| Crystal | Symmetry | System | experimental value | Theory | Remark | Result |
|---|---|---|---|---|---|---|
| bixbyite In₂O₃ | No. 206 | nearest-neighbor Vac(O)–C(O) pair | - | r²SCAN | C_O–v_O(+6) may not be converged; the host may rearrange around C_O–v_O(+4) | (6+/4+) thermodynamic transition level above the valence band edge 0.63 eV |
| brannerite-type ZnV₂O₆ | - | point defect Ho(Zn) | - | HSE06 | 4f levels left out | (+/0) thermodynamic transition level above the valence band edge 2.48 eV; (+/0) thermodynamic transition level below the conduction band edge 1.51 eV |
| Ag₅(PO₄)Se | No. 129 | point defect F(O) | - | HSE06 | - | (+/0) thermodynamic transition level above the valence band edge 1.33 eV; (+/0) thermodynamic transition level below the conduction band edge 0.02 eV |
| CaCuP | P63/mmc | Li on Ca's site | - | HSE06 | - | (0/−) thermodynamic transition level above the valence band edge 0.01 eV; (0/−) thermodynamic transition level below the conduction band edge 0.40 eV |
| Sr₃O(CO₄) | No. 140 | point defect Hᵢ | - | HSE06 | - | (+/−) thermodynamic transition level above the valence band edge 3.90 eV; (+/−) thermodynamic transition level below the conduction band edge 2.69 eV |
| Mg₂P₂Se₆ | No. 148 | point defect N(Se) | - | r²SCAN+rVV10 with HSE06 band edges | - | (0/−) thermodynamic transition level above the valence band edge 0.09 eV; (0/−) thermodynamic transition level below the conduction band edge 2.91 eV |
| diamond-cubic Ge | Fd-3m | Ga on Ge's site | Ge (Fd-3m): defect level above the valence band 11 meV (for Ga, acceptor, approximate), defect level above the valence band 0.01 eV (for Ga, acceptor, substitutional, approximate value) | HSE06 | - | (0/−) thermodynamic transition level above the valence band edge 0.01 eV; (0/−) thermodynamic transition level below the conduction band edge 0.75 eV |
| MgCdTeSe | R3m | F on Te's site | - | r²SCAN+rVV10 with HSE06 band edges | - | (+/−) thermodynamic transition level above the valence band edge 0.83 eV; (+/−) thermodynamic transition level below the conduction band edge 1.00 eV |